r²SCAN predicts that Se on N's site at the threading edge (a-type) dislocation in GaN in P63mc (Burgers vector 1/3⟨11-20⟩, line along [0001], glide plane (1-100), core structure: 5/7 ring, one defect per 10.4 Å of line) (remark: this method missed its lab check in Si) has a defect–dislocation binding energy for q = +1, positive for attraction of 2.25 eV. r2SCAN-D4//ωB97X-D3(BJ) predicts that the gas-phase protolysis Ru(Me-amd)2(CO)2 + H2O2 → Ru(Me-amd)(OOH)(CO)2 + HMe-amd (HMe-amd: N,N'-dimethylacetamidine, Me-amd: N,N'-dimethylacetamidinate) (remark: the same calculation in ωB97M-V missed its lab check on transition metals' reaction enthalpies) has a reaction enthalpy ΔH_r (298 K) of 50.5 kJ/mol. HSE06 predicts that interstitial O defect near the a-Al2O3/β-Ga2O3 interface with (-201) orientation (4.2 Å into the β-Ga2O3 from interface 1, bonded to 2 O at charge +2, bonded to 3 Ga at charge -2) (remark: one site in one model) has a net spin moment of the cell at charge -1 of 1 Bohr magnetons, a shortest bond distance from the O atom, to a neighbouring Ga, charge state -1 of 1.983 angstrom, an IAO-based partial atomic charge on O at total charge -1 of -0.54 e and a highest Hirshfeld atomic spin density, on O, q = -1 of 0.65 Bohr magnetons. ωB97M-V//ωB97X-D3(BJ) gives gaseous MgCl(NiPr2) (name: chloro(diisopropylamido)magnesium) an energy change of the cation on relaxation from the neutral geometry of -0.24 eV. LAK with a full core hole on r2SCAN geometries predicts that an O atom (neighbours Zn at 1.84 Å (which has 3 O), Zn at 1.96 Å (5 O), In at 2.13 Å (5 O)) in amorphous In-Ga-Zn-O (In:Ga:Zn = 1:1:4) (defect-free, quenched sample 5, 1 eV broadening, energy scale calibrated to ZnO's measured peak) (remark: such values missed their lab check; a learned potential made the glass) has an O K-edge absorption threshold (taken at a cross-section of 0.25 Mb) of 531.31 eV, a centre of gravity of the oxygen K-edge X-ray absorption spectrum over 528–548 eV of 538.13 eV, an O K-edge XAS peak position (1st of 3 peaks) of 533.3 eV, a photon energy of O K-edge absorption peak 2 of 3 of 537.8 eV and a hν at O K-edge XAS peak 3 of 3 of 543.3 eV. r²SCAN gives interfacial Cr in the Mo(110)/Si3N4(0001) coincidence interface (beta polymorph of Si3N4) (one solute atom per 1.05 nm², matched at 15:2 surface cells, rotated by 19.5°, Si3N4 strained by 3.6% and 1.5%) (remark: not checked against measurements; an idealized interface, with no sites tried inside the Si3N4; the fracture surfaces are metastable) a solute free-surface segregation energy, Mo fracture surface vs bulk Mo substitutional site (negative if favourable) of -0.38 eV. r2SCAN on HSE06 geometries gives the Zr–Zr complex (Zr_{Si}–Zr_{Si}) in alpha-quartz silicon dioxide (charge +1, spin 1/2, about C1 symmetry, nucleus: O with 1 Si at 1.62 Å and 1 Zr at 1.90 Å, 2.51 Å from the atom with the most spin) (remark: in a test radical the isotropic part was over 25% off the all-electron value) an isotropic ¹⁷O hyperfine constant A_iso of -8.49 MHz and a ¹⁷O dipolar hyperfine coupling T (A∥ = a_iso + 2T) of -9.49 MHz. r²SCAN gives a Ti vacancy in a stack of monoclinic HfO2(010) between TiN(001) electrodes with 7.5 more O per nm² (in the electrode's outer plane at interface 1, at a site bonded to 5 N + 1 O, 9.4×10¹³ per cm²) (remark: one site in one model; includes another atom's leaving its site) a closest N-N approach across the vacancy of 2.84 angstrom. r2SCAN+rVV10 on r2SCAN geometries predicts that a single added Co atom in borophosphosilicate glass of composition B:P:Si = 3:2:14 (charge +2, Fermi level at mid-gap, mean over cells' lowest sites) (remark: not checked against measurements; the glass is a bond-switching model) has a solution energy with respect to elemental bulk Co of 2.71 eV and an incorporation energy relative to an isolated Co atom of -2.19 eV. HSE06 predicts that Zn_Hf near the a-HfO2/a-In3GaZn2O8 interface (5.4 Å into the amorphous HfO2 from interface 1, at a site bonded to 6 O) (remark: one site in one model) has a net spin moment of the cell at charge 0 of 0.00 Bohr magnetons, a shortest bond distance from the Zn atom, to a neighbouring O, charge state 0 of 1.988 angstrom and an IAO-based partial atomic charge on Zn at total charge 0 of 1.53 e. rev-vdW-DF2 predicts that the reaction AlH(CH3)2* → AlH(CH3)* + CH3* on Al/Ni-terminated NiAl(110) precovered with 3.0 Me-amd per nm² (1.64 nm² cell, Me-amd: N,N'-dimethylacetamidinate) (remark: this method missed its lab check on clean surfaces' barriers; the barrier may be too high, as the path starts above the reactants' lowest state; the layer rearranges into a higher form than its reference, and a lower one may exist) has an energy barrier for the surface reaction from the adsorbed initial state of 0.60 eV, a reverse activation energy relative to the separately adsorbed products of 1.00 eV and an E_TS − E(gas-phase reactant) of -0.35 eV. ωB97X-D3(BJ) gives gaseous CoCp(C2Me2)(CO)⁺ (doublet, cation of: (2-butyne)(carbonyl)(cyclopentadienyl)cobalt) a Hirshfeld spin population on the 2-butyne ligand of 0.02 and a sum of Hirshfeld spin populations on C and O of the carbonyl ligand of 0.01. r²SCAN predicts that Cl dopant on the C sublattice at the Si core of the 90° Shockley partial on the basal plane in SiC (silicon carbide) in No. 186 (4H polytype, Burgers vector 1/3⟨1-100⟩, line along ⟨11-20⟩, glide plane (0001), core structure: glide set, with the double-period reconstruction, one defect per 12.3 Å of line) (remark: not checked against measurements) has a charge transition level ε(+3/+2) at the dislocation core, relative to the bulk VBM of 1.34 eV, a charge transition level ε(+2/+1) at the dislocation core, relative to the bulk VBM of 1.74 eV, a charge transition level ε(+1/0) at the dislocation core, relative to the bulk VBM of 1.96 eV, a charge transition level ε(0/-1) at the dislocation core, relative to the bulk VBM of 2.30 eV, a (+3/+2) transition level above the bulk valence band maximum for the defect in bulk material of 1.36 eV and a (+2/+1) transition level above the bulk valence band maximum for the defect in bulk material of 1.81 eV. LAK with a full core hole on r2SCAN geometries predicts that an O atom (neighbours Ga at 1.85 Å (which has 4 O), Ga at 1.85 Å (4 O), Ga at 1.92 Å (5 O)) in amorphous In-Ga-Zn-O (In:Ga:Zn = 1:4:1) (defect-free, quenched sample 1, 1 eV broadening, energy scale calibrated to ZnO's measured peak) (remark: such values missed their lab check; a learned potential made the glass) has an O K-edge absorption threshold (taken at a cross-section of 0.25 Mb) of 533.29 eV, a centre of gravity of the oxygen K-edge X-ray absorption spectrum over 528–548 eV of 538.85 eV and an E_peak of the O K-edge absorption (single peak) of 536.4 eV. LC-ωPBE-D3(BJ)/SMD//B3LYP-D4 gives the breaking of the Si-O bond of Si(NH2)(OH)2-OSiH3 by HF together with HCl in water (silicon oxynitride cluster model) (3 further explicit waters, etchant at 1 mol/L, its parts already together, associative path) (remark: this method missed its lab check) a ΔG of the product complex vs. separated reactants (25 °C) of -34.7 kJ/mol. PBEsol on HSE06 geometries predicts that the F–Sc complex (F_{O}–Sc_{Hf}) in polar orthorhombic hafnia in No. 29 (charge -1, spin 1/2, on the O site with 3 Hf at a mean 2.10 Å, about C1 symmetry, nucleus: F with 1 Sc at 2.14 Å and 2 Hf at 2.18 to 2.32 Å, part of the defect, 2.32 Å from the atom with the most spin) (remark: this charge is never the stable one; the electron may be partly the host's own; in a test radical the isotropic part was over 25% off the all-electron value) has a Fermi contact hyperfine constant for ¹⁹F of 239 MHz and an anisotropic hf coupling A_aniso of ¹⁹F (A∥ = A_iso + 2A_aniso) of 29.5 MHz. rev-vdW-DF2 gives an adatom of Cl on free-standing monolayer ZrNCl (β) (remark: a further charge may be stable) a q at E_F = E_VBM + E_g/2 of 0.00 e. LAK on r2SCAN geometries predicts that an H on metal at an O vacancy holding two H (charge 0) in amorphous oxide of In and Ga in the atomic ratio 2:1 (remark: such values missed their lab check, which had only other elements; a learned potential made the glass; some sites aren't minima in HSE06; some sites include a lasting rearrangement of the glass) has a ²H C_Q magnitude (mean of 16 sites) of 0.061 MHz, a minimum magnitude of the ²H quadrupolar coupling constant C_Q over 16 sites of 0.031 MHz, a ²H quadrupole coupling e²qQ/h (C_Q), largest magnitude among 16 sites of 0.093 MHz, a ²H C_Q magnitude std. dev. (1σ, 16 sites) of 0.020 MHz, a magnitude of the ²H quadrupole coupling constant C_Q (e²qQ/h), mean of 5 sites bonded to 2 In of 0.044 MHz and an average absolute quadrupolar coupling constant C_Q of H-2, 8 sites bonded to 1 In and 1 Ga of 0.073 MHz. PBEsol on HSE06 geometries gives the F–Ge complex (F_{O}–Ge_{Zr}) in m-zirconium dioxide (charge 0, spin 1/2, on the O site with 3 Zr at a mean 2.09 Å, about C1 symmetry, nucleus: O with 1 Ge at 1.83 Å and 2 Zr at 2.07 to 2.17 Å, 1.83 Å from the atom with the most spin) (remark: this charge is never the stable one) an isotropic ¹⁷O hyperfine constant A_iso of -39.8 MHz, a ¹⁷O dipolar hyperfine coupling T (A∥ = a_iso + 2T) of -11.3 MHz, a ¹⁷O NQCC of -3.71 MHz and a Voronoi spin population of the atom of 0.071 electrons. r²SCAN gives a Ga atom (bonded to 4 O; 3.73 Å from the defect) at an O vacancy (charge +2; the missing O was bonded to 2 Ga and 1 Zn; nearest metals Ga at 1.8 Å, Zn at 2.3 Å, Ga at 2.4 Å, Ga at 3.1 Å and Ga at 3.1 Å) in amorphous oxide of Ga and Zn in the atomic ratio 2:1 (remark: not checked against measurements; a learned potential made the glass; without the cell's charged background, about 0.2 eV higher per unit of positive charge; with the core hole its sign may differ) an initial-state ΔBE(Ga 1s) vs. the Ga mean in the defect-free film of -0.26 eV and an initial-state gallium 1s core-electron binding energy minus that of the same atom without the defect of 0.25 eV. ωB97M(2) with measured sublimation enthalpies and rev-vdW-DF2's formation energy of the solid predicts that the reaction Mo((CH3)3CN)2(N(CH3)2)2(g) + 2 SiH3Cl(g) → MoSi2(s) + 2 (CH3)3CNH2(g) + 2 CH3NCH2(g) + H2(g) + 2 HCl(g) (remark: the same calculation in ωB97M-V missed its lab check) has an enthalpy change of the reaction at 298 K of -0.05 eV. HISS gives W at an interstitial site in corundum (aluminum oxide) (net spin 1 μB at charge +5 and 0 μB at charge +4) (remark: one charge is never the lowest (negative U); the same atoms are lower as another defect; it has rearranged away from the named sites; an unsure charge correction; this method missed its lab check) a (5+/4+) CTL above the VBM of 3.40 eV and a (5+/4+) CTL below the CBM of 6.05 eV. LAK on r2SCAN geometries gives an H atom (neighbours Zn at 1.80 Å (which has 3 O), In at 1.87 Å (5 O), In at 2.38 Å (4 O); nearest O at 2.63 and 2.75 Å) at an O vacancy holding one H (charge 0; as H on metal; the missing O was bonded to 3 In and 1 Zn; nearest metals Zn at 1.9 Å, In at 2.0 Å, In at 2.3 Å, In at 2.6 Å and Zn at 3.7 Å) in amorphous In-Ga-Zn-O (In:Ga:Zn = 1:1:2) (remark: a learned potential made the glass; it may ionize in a larger cell; this form is never the stable one in HSE06) a site-projected s spin magnetisation (PAW sphere) of 0.014 electrons. r²SCAN predicts that an O atom (bonded to 3 Ga; 2.88 Å from the defect) at an O vacancy holding one H (charge +1; as H on metal; the missing O was bonded to 3 Ga; nearest metals Ga at 2.0 Å, Ga at 2.0 Å, Ga at 2.2 Å, Ga at 3.1 Å and Ga at 3.3 Å) in amorphous Ga2O3 (remark: not checked against measurements; a learned potential made the glass; without the cell's charged background, about 0.2 eV higher per unit of positive charge; with the core hole its sign may differ) has an initial-state ΔBE(O 1s) vs. the O mean in the defect-free film of -0.53 eV and an initial-state oxygen 1s core-electron binding energy minus that of the same atom without the defect of 0.08 eV.